Calculated properties

formula & case & method & total dipole moment [D] \\
\hline
gaseous Zr(OH)3F & - & ωB97X-D3(BJ) & 3.00 \\
gaseous RhH(Me-amd)I(CO)2 & Me-amd: N,N'-dimethylacetamidinate & ωB97X-D3(BJ) & 4.21 \\
gaseous Pt(OH)F5 & - & ωB97X-D3(BJ) & 4.29 \\
gaseous SiI(OCH3)3 & - & ωB97X-D3(BJ) & 0.32 \\
gaseous Ir(Me-amd)(C2H5)I(CO) & Me-amd: N,N'-dimethylacetamidinate & ωB97X-D3(BJ) & 7.06 \\
gaseous RhH(SiCl3)(acac) & acac: acetylacetonate & ωB97X-D3(BJ) & 3.23 \\